When Nb2VC2 (C2/m) is calculated with DFT-r2SCAN, the superconducting T_c for a Coulomb pseudopotential of 0.10 is 0.78 K and the superconducting T_c for a Coulomb pseudopotential of 0.16 is 0.00 K.
When MgZrNi4 (F-43m) is calculated with DFT-r2SCAN, the superconducting T_c for a Coulomb pseudopotential of 0.10 is 0.00 K and the superconducting T_c for a Coulomb pseudopotential of 0.16 is 0.00 K.
When TaGe2 (P6222) is calculated with PBEsol with spin–orbit coupling, the superconducting T_c for a Coulomb pseudopotential of 0.10 is 2.4 K and the superconducting T_c for a Coulomb pseudopotential of 0.16 is 0.76 K.
We ran DFT-r2SCAN on hexagonal ZrP (P63/mmc) and found that its superconducting T_c for a Coulomb pseudopotential of 0.10 is 0.00 K and its superconducting T_c for a Coulomb pseudopotential of 0.16 is 0.00 K.
When Rh6Sn5B2 (P-62m) is calculated with DFT-r2SCAN, the superconducting T_c for a Coulomb pseudopotential of 0.10 is 0.00 K and the superconducting T_c for a Coulomb pseudopotential of 0.16 is 0.00 K.
We ran PBEsol with spin–orbit coupling on Cu3Au-type ZrPt3 and found that its superconducting T_c for a Coulomb pseudopotential of 0.10 is 0.00 K and its superconducting T_c for a Coulomb pseudopotential of 0.16 is 0.00 K.
When YNi2B2C (I4/mmm) is calculated with DFT-r2SCAN, the superconducting T_c for a Coulomb pseudopotential of 0.10 is 11 K and the superconducting T_c for a Coulomb pseudopotential of 0.16 is 6.3 K.
When hexagonal Laves phase CeOs2 is calculated with PBEsol with spin–orbit coupling, the superconducting T_c for a Coulomb pseudopotential of 0.10 is 2.3 K and the superconducting T_c for a Coulomb pseudopotential of 0.16 is 0.99 K.
When Nb2GaC MAX phase (P63/mmc) is calculated with DFT-r2SCAN, the superconducting T_c for a Coulomb pseudopotential of 0.10 is 1.4 K and the superconducting T_c for a Coulomb pseudopotential of 0.16 is 0.29 K.
When LaRu3B2 (P6/mmm) is calculated with DFT-r2SCAN, the superconducting T_c for a Coulomb pseudopotential of 0.10 is 4.7 K and the superconducting T_c for a Coulomb pseudopotential of 0.16 is 2.4 K.
When BaCu (P63/mmc) is calculated with DFT-r2SCAN, the superconducting T_c for a Coulomb pseudopotential of 0.10 is 0.00 K and the superconducting T_c for a Coulomb pseudopotential of 0.16 is 0.00 K.
We ran DFT-r2SCAN on ordered Zr3In0.25Al0.75 (P4/mmm) and found that its superconducting T_c for a Coulomb pseudopotential of 0.10 is 1.4 K and its superconducting T_c for a Coulomb pseudopotential of 0.16 is 0.31 K.
We ran DFT-r2SCAN on SrBi3 (Pm-3m) and found that its superconducting T_c for a Coulomb pseudopotential of 0.10 is 5.5 K and its superconducting T_c for a Coulomb pseudopotential of 0.16 is 4.2 K.
When OsB2 (P63/mmc) is calculated with PBEsol with spin–orbit coupling, the superconducting T_c for a Coulomb pseudopotential of 0.10 is 3.3 K and the superconducting T_c for a Coulomb pseudopotential of 0.16 is 1.2 K.
We ran DFT-r2SCAN on BaPd5 (P6/mmm) and found that its superconducting T_c for a Coulomb pseudopotential of 0.10 is 0.32 K and its superconducting T_c for a Coulomb pseudopotential of 0.16 is 0.00 K.
We ran PBEsol with spin–orbit coupling on Sc4Ir7Si6 (Im-3m) and found that its superconducting T_c for a Coulomb pseudopotential of 0.10 is 0.19 K and its superconducting T_c for a Coulomb pseudopotential of 0.16 is 0.00 K.